First-principles data

1. Ba8Rh3Ag [R-3m], neutral Ba self-interstitial, 24-atom cell, chemical potentials of the pure elements: r2SCAN+SOC (remark: doubtful: it includes the strain energy of another functional's geometry) ΔEf 0.97 eV
2. Cd2Hg3Zn2Te7 [Cm], substitutional Cl impurity at the Te site (site 3 of 7), 1-in-21 replacement: LDA (remark: doubtful: it includes the strain energy of another functional's geometry) ΔE_sub 0.34 eV